{"formula": "HfZrO4", "sg": "Pc", "case": "C on O's site next to Sc on Hf's site, polar orthorhombic phase, Hf and Zr in alternate (001) planes, charge 0, spin 1/2, on the O site with 2 Hf and 1 Zr at a mean 2.11 Å, about C1 symmetry, nucleus: Zr with 6 O at 2.04 to 2.34 Å and 1 C at 2.36 Å, 2.36 Å from the atom with the most spin", "xc": "PBEsol on HSE06 geometries", "remark": "this charge is never the stable one", "quadrupolar coupling constant of ⁹¹Zr [MHz]": -38.2, "spin density integrated over the atom's Voronoi cell [electrons]": 0.070}